DFT-LDA gives a neutral vacancy on the Al sublattice (6-fold site) in aluminium sulfide (Al2S3) in C2/m (60-atom supercell) (remark: doubtful: the moment doesn't fit the electron count, so bands are partly filled on this k-mesh) a total spin magnetic moment of the cell of 2.127 μ_B and a maximum local spin moment of 0.286 μ_B.
HSE predicts that a neutral Co antisite on the Se site in Co3C2Se2O10 in C2/m (34-atom supercell) has a total spin magnetic moment of the cell of 19 μ_B and a maximum local spin moment of 2.749 μ_B.
HSE06+D3(BJ) predicts that neutral interstitial Te in Pt2Ti2Se5Te3 in P3m1 (36-atom supercell) has a total spin magnetic moment of the cell of 0.884 μ_B and a maximum local spin moment of 0.889 μ_B.
GGA-PBEsol predicts that a neutral vacancy on the Br sublattice (site 2 of 2) in K2CsBr3 in Immm (30-atom supercell) (remark: doubtful: the moment doesn't fit the electron count, so bands are partly filled on this k-mesh) has a total spin magnetic moment of the cell of 0.750 μ_B and a maximum local spin moment of 0.006 μ_B.
r²SCAN+D3(BJ) gives Re substituting for Y in rock-salt YN in Fm-3m (1 in 16) a total spin magnetic moment of the cell of 2 μ_B and a maximum local spin moment of 1.365 μ_B.
LAK predicts that a neutral Li antisite on the Se site (3-fold site) in ThLi2Cs2Se4 in C2/m (27-atom supercell) has a total spin magnetic moment of the cell of 1 μ_B and a maximum local spin moment of 0.352 μ_B.
GGA-PBEsol predicts that Si substituting for Ni in L12 MnNi3 in Pm-3m (1 in 24) (remark: doubtful) has a total spin magnetic moment of the cell of 35.92 μ_B.
r²SCAN+D3(BJ) predicts that a neutral Al antisite on the As site (site 2 of 6) in Al6GaAs6Sb in Cm (42-atom supercell) has a total spin magnetic moment of the cell of 2 μ_B and a maximum local spin moment of 0.335 μ_B.
r²SCAN+rVV10 gives Co on the Zn site (site 2 of 5) in zinc sulphide (ZnS) in Cm (substituted fraction x = 1/15) a total spin magnetic moment of the cell of 3 μ_B and a maximum local spin moment of 2.413 μ_B.
GGA-PBEsol predicts that Li on the Al site in aluminum arsenide (AlAs) (substituted fraction x = 1/16) (remark: doubtful: the moment doesn't fit the electron count, so bands are partly filled on this k-mesh) has a total spin magnetic moment of the cell of 0.889 μ_B and a maximum local spin moment of 0.053 μ_B.
HSE predicts that a neutral vacancy on the Pd sublattice (site 1 of 5) in GaPd14Cr in P4/mmm (32-atom supercell) (remark: doubtful) has a total spin magnetic moment of the cell of 1.2 μ_B.
GGA-PBEsol gives Ga on the Cu site in a sheet of CrCu2Se4 (substituted fraction x = 1/8) a total spin magnetic moment of the cell of 2 μ_B and a maximum local spin moment of 1.086 μ_B.
r²SCAN predicts that Lu substituting for Sr (12-fold site) in Ruddlesden–Popper Sr3Ti2O7 in I4/mmm (1 in 6) (remark: doubtful: the moment doesn't fit the electron count, so bands are partly filled on this k-mesh) has a total spin magnetic moment of the cell of 0.747 μ_B and a maximum local spin moment of 0.205 μ_B.
rVV10 gives a neutral vacancy on the Te sublattice (site 1 of 4) in Mo3WS4Te4 in Cm (24-atom supercell) (remark: doubtful) a total spin magnetic moment of the cell of 0.124 μ_B and a maximum local spin moment of 0.051 μ_B.
r²SCAN+rVV10 gives Br substituting for S (site 4 of 4) in ZrSn3S8 in P-3m1 (1 in 24) (remark: doubtful) a total spin magnetic moment of the cell of 0.498 μ_B and a maximum local spin moment of 0.045 μ_B.
GGA-PBEsol gives I on the Se site in CuGdOSe in P4/nmm (substituted fraction x = 1/8) (remark: doubtful) a total spin magnetic moment of the cell of 55.76 μ_B and a maximum local spin moment of 6.821 μ_B.
GGA-PBEsol gives a neutral vacancy on the Al sublattice in strontium aluminum niobate (Sr2AlNbO6) in I4/m (40-atom supercell) (remark: doubtful: the moment doesn't fit the electron count, so bands are partly filled on this k-mesh) a total spin magnetic moment of the cell of 1.754 μ_B and a maximum local spin moment of 0.309 μ_B.
r²SCAN predicts that Ga on the C site in Sr2CN2ClBr in Cm (12.5% Ga substitution) has a total spin magnetic moment of the cell of 1 μ_B and a maximum local spin moment of 0.404 μ_B.
r²SCAN gives Co on the Ti site in alpha-PbO2-type titanium dioxide (12.5% Co substitution) (remark: doubtful: the run may have ended in a false, metastable or unconverged electronic or spin state) a total spin magnetic moment of the cell of 5 μ_B and a maximum local spin moment of 3.153 μ_B.
HSEsol gives Na on the Ba site (10-fold site) in tribarium silicate (Ba3SiO5) in I4/mcm (substituted fraction x = 1/12) a total spin magnetic moment of the cell of 1 μ_B.
HSE predicts that Cd substituting for In in In2AsBi in I-42d (1 in 16) (remark: doubtful) has a total spin magnetic moment of the cell of 1 μ_B.
r²SCAN predicts that Ta on the W site in K3HWOS4 in Pmn21 (substituted fraction x = 1/4) has a total spin magnetic moment of the cell of 0.998 μ_B and a maximum local spin moment of 0.211 μ_B.
LAK gives P on the O site in TiSnBa2O6 in Fm-3m (4.17% P substitution) a total spin magnetic moment of the cell of 1 μ_B and a maximum local spin moment of 0.347 μ_B.
HSE predicts that a neutral vacancy on the Ba sublattice in MoCaBa2O6 in C2/m (30-atom supercell) has a total spin magnetic moment of the cell of 2 μ_B.